| Formula | Space group | Functional | Result |
|---|---|---|---|
| LaSr₃Se₄ | Cmmm | r2SCAN+rVV10 | density of states within about 0.2 eV of the Fermi level 0.289 states/eV per atom |
| InCo₂MnN | P4/mmm | mBEEF | density of states within about 0.2 eV of the Fermi level 0.404 states/eV per atom; spin polarisation near the Fermi level -53.57 %; largest spin moment on one atom 3.273 μB |